- alpha-alumina (space group R-3c), Mg atom occupying an Al lattice site neighboring a N atom occupying an O lattice site, charge 0, spin 1, about C1 symmetry, nucleus: Al with 5 O at 1.83 to 1.96 Å and 1 N at 1.93 Å, 1.93 Å from the atom with the most spin: HSE06 hybrid DFT (remark: the isotropic part lacks core polarization) ²⁷Al principal hyperfine constant Aii (smallest in magnitude) -12.9 MHz, intermediate-magnitude principal component of A(²⁷Al) -19.1 MHz, aluminum-27 A-tensor principal value with the largest magnitude -19.1 MHz
- hexagonal gallium nitride, Zn at an interstitial site, charge-neutral: GGA-PBEsol distance from Zn to each of its 2nd to 3rd closest Ga neighbors 2.37 angstrom, bond-stretching force constant between zinc and each of its 2nd to 3rd closest gallium atoms 7.4 eV/Å², zinc–gallium separation for the 4th to 5th closest neighbouring gallium atoms 2.56 angstrom, radial spring constant between zinc and the 4th to 5th closest gallium atoms 3.6 eV/Å²
- elementary step AlCl3* → AlCl2* + Cl* on IrAl(110) (Al/Ir termination, Ir precoverage 15.6 nm⁻²), supercell area of 1.02 nm²: harmonic transition-state theory on r2SCAN+rVV10//rev-vdW-DF2 (remark: the same calculation in rev-vdW-DF2 missed its lab check on clean surfaces' barriers; may be too fast, as any rise to the separated fragments isn't counted) log10 of the reaction probability per gas-surface collision at 300 °C 0.0
- amorphous InGaZnO_x (In/Ga/Zn molar ratio 2/1/2), O atom (neighbours Zn at 1.95 Å (which has 5 O), Ga at 1.95 Å (5 O), In at 2.06 Å (6 O); 2.4 Å from the defect) at interstitial H (charge -1; as H on metal; nearest metals Ga at 1.7 Å, In at 1.8 Å, Zn at 3.0 Å, In at 3.0 Å and Zn at 3.1 Å): r2SCAN meta-GGA (remark: not checked against measurements; a learned potential made the glass; usually not the lowest form at this charge; includes a lasting rearrangement of the glass; without the cell's charged background, about 0.2 eV higher per unit of positive charge; with the core hole its sign may differ) O 1s XPS binding energy shift (initial-state approximation) referenced to the mean of all O sites in the defect-free film -0.70 eV, defect-induced initial-state shift in the O 1s binding energy of the same atom -0.45 eV
- the gas-phase protolysis Nb(OH)F4 + H2O → Nb(OH)2F3 + HF: CCSD(T)//ωB97X-D3(BJ) (remark: the same calculation in ωB97M-V missed its lab check on activation energies; the saddle lies below the separated products; its basis overbinds saddles with such heavy atoms, so the barrier is probably too low) activation enthalpy ΔH‡ at 298 K for the singlet pathway from isolated reactants 1.5 kJ/mol
- lone W adatom on the Ir-alloyed Mo(110) surface, with Ir in 25% of top-layer sites: r2SCAN+rVV10 (remark: the added element's arrangement is assumed) adatom–surface-atom exchange energy -0.948 eV
- W on the Ni site at the coincidence interface between NiAl(110) and O-terminated α-quartz SiO2(0001), substitutional at the Ni site under greatest compression, 1.74 nm² per solute, 15:8 supercell matching, rotation 30°, in-plane strain in SiO2 of 2.9% and 0.8%: r2SCAN meta-GGA (remark: not checked against measurements; an idealized interface, with no sites tried inside the SiO2; the partner has distorted) energy change on moving the solute from a substitutional site in bulk NiAl to the segregation site -0.47 eV
- amorphous InGaZnO_x (In/Ga/Zn molar ratio 1/4/1), O atom (bonded to 2 Ga and 1 Zn at 1.81 to 2.09 Å), defect-free quenched configuration #5: LAK on r2SCAN geometries (remark: such values missed their lab check; a learned potential made the glass) electric quadrupole coupling constant C_Q of the O-17 nucleus 4.23 MHz
- ordered Hf0.5Zr0.5O2 (space group Pc), Ag atom occupying a Hf lattice site, total magnetization (μB): 1 for q = -2, 0 for q = -3: r2SCAN + one-dimensional multiphonon theory with HSE06 coupling (remark: the host also self-traps holes; from an extrapolated curve; other routes probably dominate; depends on where the coupling is taken; such values missed their lab check badly, and real capture can be far faster) hole-capture cross section of the -3 charge state at 300 K, direct multiphonon process 6.4e-19 cm²
- low-density non-crystalline InGaZnO4 (mass density 4.75 g/cm³), O atom (of a hydroxyl; neighbours Zn at 1.98 Å (which has 4 O), Zn at 2.10 Å (3 O), In at 2.54 Å (6 O); H at 0.966 Å; 0.97 Å from the defect) at interstitial H (charge -1; as a hydroxyl; nearest metals Zn at 2.6 Å, Zn at 2.7 Å, In at 3.0 Å, Ga at 3.5 Å and In at 3.8 Å): r2SCAN ΔSCF (remark: a learned potential made the glass; the structure isn't a minimum in HSE06; metals trap two of the electrons, and in HSE06 such forms are almost never as stable as charge +1; includes a lasting rearrangement of the glass; without the cell's charged background, about 0.2 eV higher per unit of positive charge) O 1s core-level shift (CLS) from the mean O binding energy in the pristine film 1.37 eV
- zinc-blende GaP (space group F-43m), Te on P's site next to a vacancy of Ga, charge -1, spin 1/2, about Cs symmetry, nucleus: Te with 3 Ga at 2.60 to 2.63 Å, part of the defect, 3.59 Å from the atom with the most spin: r2SCAN on HSE06 geometries (remark: rough, as it's sensitive to the k-mesh; the isotropic part lacks core polarization; in a test radical the isotropic part was over 25% off the all-electron value) ¹²⁵Te isotropic hyperfine coupling constant A_iso -73.1 MHz, anisotropic ¹²⁵Te hyperfine constant b (A∥ = a + 2b) -12.3 MHz
- Zn2SnO4 (P4122) with Ge on 3.12% of the Zn sites (7.7×10²⁰ cm⁻³), periodic array of neutral dopants, site beside 6 O, at the undoped r2SCAN lattice, site symmetry 2, no spin-orbit coupling: r2SCAN meta-GGA (remark: the same calculation in HSE06 missed its lab check; another form is close in energy, and other methods may prefer it) optical (conductivity) effective mass of electrons 0.466 m0, bare plasma energy 2.14 eV
- dimerized Si(100) (2×1) with a monolayer of F, one on each dimer atom, surface Si atom (bonded to H and 3 Si; 1.5 Å below the adsorbate-free surface's top heavy atom) beside reacted SiH3(NMe2) (split into C2H8FNSi (with F from the slab, with no bond to the surface) and H (on Si)), adsorbed at a surface density of 0.85 × 10¹⁴ per cm²: PBEsol ΔSCF on r2SCAN+rVV10 geometries (remark: its lab check passed, but had no case like this; other products may be lower) Si 2p3/2 binding energy (referenced to the vacuum level of the adsorbate-free surface, calibrated to one measured line) 105.73 eV, Si 2p3/2 chemical shift referenced to the substrate's own Si 2p3/2 line 0.09 eV
- a free-standing (001) film of 6 cation layers cut from monoclinic (P21/c) ZrO2, 2×1 cell, bare, doped with 1 Be for Zr and 1 O vacancy per 54 Å² cell, dopants in the middle layers: one-shot HSE06 on r2SCAN+rVV10 orbitals and geometries (remark: not checked against measurements; the doped film is only metastable) solution energy per Be, taking up wurtzite BeO and giving off monoclinic ZrO2 2.441 eV per Be
- monoclinic HfO2 (space group P21/c), W on Hf's site next to a vacancy of O, charge -2, spin 1, on the O site with 3 Hf at a mean 2.08 Å, about C1 symmetry: PBEsol on HSE06 geometries (remark: the ground state is unsure) total spin-up minus spin-down population of the Hf atoms 0.34 electrons, total spin-up minus spin-down population of the O atoms 0.52 electrons, total spin-up minus spin-down population of the W atoms 1.14 electrons
- CoSi (space group P213), S migration by the interstitial mechanism, at the highest saddle for diffusion in three dimensions, S next to 3 Co and 3 Si: r2SCAN meta-GGA d_min(S-Co) 1.93 angstrom, d_min(S-Si) 2.06 angstrom, d(S–nearest ideal Co site) 1.39 angstrom, site-to-site distance d for the S jump 0.72 angstrom
- (101)-oriented α-cristobalite SiO2 with surface concentrations of 2.4 × 10¹⁴ OSi(CH3)3/cm² and 2.4 × 10¹⁴ OH/cm², C atom (in a molecule with no bond to the surface; bonded to 4 C; one of 2 alike) of intact adsorbed 2,2,6,6-tetramethyl-3,5-heptanedione (enol), adsorbed at a surface density of 0.61 × 10¹⁴ per cm²: HSE06 ΔSCF on r2SCAN+rVV10 geometries (remark: its lab check passed, but had no case like this; one of several forms of this termination) C 1s binding energy (referenced to the vacuum level of the adsorbate-free surface, calibrated to one measured line) 290.60 eV
- I atom on hexafluoroacetylacetonate-precovered Rh(111), 1.3 hfac per nm², 1.57 nm² cell, hfac: hexafluoroacetylacetonate: rev-vdW-DF2 (remark: this method missed its lab check on clean surfaces) adsorption energy, with more negative values meaning stronger binding -3.48 eV
- the reaction Ru(Me-amd)2(CO)2* → Ru(Me-amd)(CO)2* + Me-amd* on Ru(0001) precovered with 7.5 O per nm², 1.59 nm² cell, Me-amd: N,N'-dimethylacetamidinate: harmonic transition-state theory on RPBE//rev-vdW-DF2 (remark: the barrier may be far too high, as the path may not begin at the reactant's lowest pose; may be too fast, as any rise to the separated fragments isn't counted; the reactant is unbound in this method, so this means little) 200 °C forward rate constant, log10(k/s⁻¹) 4.3, 300 °C forward rate constant, log10(k/s⁻¹) 6.2, 400 °C forward rate constant, log10(k/s⁻¹) 7.5
- beta-gallium oxide, S atom occupying an O lattice site, 3-fold Ga-coordinated O site, mean distance 1.91 Å, total magnetic moment 1 μB for q = +1 and 0 μB for q = 0: HSE06 + one-dimensional multiphonon theory (remark: one charge is never the lowest (negative U); other routes probably dominate; such values missed their lab check badly, and real capture can be far faster) σn (direct multiphonon, 300 K, q = +1) 1.6e-22 cm², σn (direct multiphonon, 150 K, q = +1) 5.5e-24 cm², σn (direct multiphonon, 450 K, q = +1) 3.1e-21 cm², direct multiphonon rate coefficient for electron capture at T = 300 K into the defect with initial charge q = +1 3.7e-15 cm³/s, activation energy of the electron capture cross-section near 300 K, charge state +1 0.18 eV
- amorphous Si3N4 surface terminated with 4.3 NH2 and 4.3 NH groups per nm², band of the N-H stretch of weakly hydrogen-bonded NH bonded to two Si (one mode per cell) at the reacting site after the step N-H* + Hf(NMe2)4 → N-Hf(NMe2)3* + HNMe2, 1.2 nm² surface cell: GGA-PBEsol (remark: not checked against measurements; one small patch, and a learned potential made the glass; the product may have lower forms) infrared intensity I⊥ (per cell, field perpendicular to the surface plane) 16 km/mol
- glassy HfF4, reaction Hf* + 4 F* + 2 H(Me2amd)(g) → Hf vacancy + HfF2(Me2amd)2(g) + 2 HF(g) (Me2amd = N,N'-dimethylacetamidinate) at a top Hf atom (originally bonded to 6 F), 1.39 nm² supercell: r2SCAN+rVV10 (remark: this method missed its lab check on which materials etch; one site of one small amorphous model) overall energy of reaction per atom etched 3.64 eV
- O_i near the m-HfO2(001)/a-SiO2 interface, 0.3 Å into the monoclinic HfO2 from interface 2, bonded to 2 O at charge +2, bonded to 2 Hf + 1 Si at charge -2: r2SCAN meta-GGA (remark: one site in one model; one charge is only metastable; the defect moves or rebonds away from this site; its depth differs with its charge; the same calculation in HSE06 missed its lab check) height of the +2/+1 charge-state transition level above the valence band maximum of monoclinic HfO2 -0.22 eV
- gaseous CH2tBu, name: neopentyl radical: binary-encounter-Bethe (BEB) theory on G0W0 levels//ωB97X-D3(BJ) (remark: not checked against measurements) total electron impact ionisation cross-section at 10 eV 0.156 Å², total electron impact ionisation cross-section at 12 eV 0.379 Å², total electron impact ionisation cross-section at 15 eV 1.71 Å², total electron impact ionisation cross-section at 20 eV 5.07 Å², total electron impact ionisation cross-section at 30 eV 10.0 Å², total electron impact ionisation cross-section at 50 eV 14.0 Å²